At the r2SCAN ΔSCF on r2SCAN+rVV10 geometries level, a surface Al atom (bonded to 5 O; 2.5 Å below the adsorbate-free surface's top heavy atom) beside reacted ZnEt2 (split into C2H5Zn (on O) and C2H5 (on Al)) on pristine am-Al2O3 surface (coverage = 0.90/nm2) (remark: its lab check passed, but had no case like this; one small patch, and a learned potential made the glass; other products may be lower) shows a core-level Al 2p3/2 binding-energy shift (relative to the substrate's own line) of 0.50 eV, an initial-state part of the Al 2p3/2 shift (relative to the substrate's own line) of 0.40 eV and a final-state (screening) part of the Al 2p3/2 shift (relative to the substrate's own line) of 0.10 eV.
According to r2SCAN ΔSCF on r2SCAN+rVV10 geometries, a surface Al atom (bonded to F and 3 N; 1.7 Å below the adsorbate-free surface's top heavy atom; one of 3 alike) beside intact adsorbed pyridine on partially F-terminated AlN(0001) (three F to every four top Al atoms) (coverage = 1.00/nm2) (remark: its lab check passed, but had no case like this; the slab has an unscreened polarization field; the slab's own field lowers the top's lines by roughly 0.55 eV against the substrate's; a bond of the surface opens) has a core-level Al 2p3/2 binding-energy shift (relative to the substrate's own line) of -0.29 eV and an initial-state part of the Al 2p3/2 shift (relative to the substrate's own line) of -0.68 eV.